First-principles data

r²SCAN predicts that the (100) face of MgPtSi (Pnma) (terminated by Mg over Pt) has a surface formation energy of 1.10 J m⁻².
r²SCAN+rVV10 gives the (010) surface of Bi3InS6 (Cmc21) (ending in 2 S over S and 3 Bi) a surface formation energy of 0.52 J m⁻².
r²SCAN predicts that the (010) face of SrAgVO4 (P21/m) (terminated by O over SrAgVO2) has a surface formation energy of 0.38 J m⁻².
r²SCAN predicts that the (0001) surface of alpha-MoB2 (P6/mmm) (ending in half a plane of Mo over 2 B) has a surface formation energy of 2.07 J m⁻².
r²SCAN+rVV10 gives the (100) face of Sr2ZnSbN (P21/m) (terminated by N over 2 Sr) a surface formation energy of 0.74 J m⁻².
r²SCAN gives the (001) face of KRh2P2 (I4/mmm) (terminated by half a layer of K over P) a surface formation energy of 0.39 J m⁻².
r²SCAN gives the (010) face of Ba2FeNi2N2 (Cmce) (terminated by Ba over NiN) a surface formation energy of 0.50 J m⁻².
r²SCAN predicts that the (101) face of Gd2Au5Al10Si2 (I4/mmm) (terminated by Al over Au and Si) has a surface formation energy of 1.23 J m⁻².
r²SCAN predicts that the (010) surface of CuGa2O(SeO3)3 (Pmna) (ending in half a plane of O over Se, Ga, 2 O, half a plane of O and O) has a surface formation energy of 0.50 J m⁻².
r²SCAN predicts that the (100) surface of Ni19Ge12 (C2) (ending in Ni6Ge3 over Ge) has a surface formation energy of 1.51 J m⁻².
r²SCAN+rVV10 predicts that the (01-11) face of Sn4Te5 (P-3m1) (terminated by Te over Sn, Sn, Te, Te and Te) has a surface formation energy of 0.45 J m⁻².
r²SCAN predicts that the (103) face of Mn2FeAl3 (P4/mmm) (terminated by Mn2FeAl3 over Mn2FeAl3) has a surface formation energy of 1.59 J m⁻².
r²SCAN predicts that the (21-31) surface of Y6ZrO12 (R-3) (ending in 3 O over O) has a surface formation energy of 0.91 J m⁻².
r²SCAN gives the (001) surface of Ta4SiC2 (Cmcm) (ending in half a plane of TaSi over Ta) a surface formation energy of 2.61 J m⁻².
r²SCAN gives the (110) face of SrTe3O8 (P42/m) (terminated by half a layer of Sr over O) a surface formation energy of 0.63 J m⁻².
r²SCAN+rVV10 gives the (100) face of Zn2Sn2Sb3P (C2) (terminated by half a layer of Sb over ZnSn) a surface formation energy of 0.70 J m⁻².